Calculated properties

Compound, Theory, Reaction enthalpy ΔH at T = 298 K [eV]
"reaction of RuCl4 gas with 2 SiH4 gas to form solid ruthenium, 2 SiCl2(g) and 4 H2(g)", CCSD(T) with measured sublimation enthalpies, -2.99